r²SCAN gives Mg4CuGa [#97] (at 4 gigapascals) a spectral reflectance at 589 nm of 78.86 %, a n at 589 nm of 1.774, an extinction coefficient κ (λ = 589 nm) of 5.087, a n at 193 nm of 0.380 and an extinction coefficient κ (λ = 193 nm) of 1.729.